{"compound": "PbCs2Se2", "space_group": "Ibam", "method": "r2SCAN+rVV10", "E_form [eV per atom]": -1.06}
{"compound": "strontium hydride fluoride (SrHF)", "space_group": "P-62m", "method": "r2SCAN, Reuss's bound at 300 K", "BR (300 K, r2SCAN) [GPa]": 52}